[r2SCAN] Au12Zn3Cu (Im-3m), -1.2% biaxial strain in the (001) plane: volume = 16.5 Å³ per atom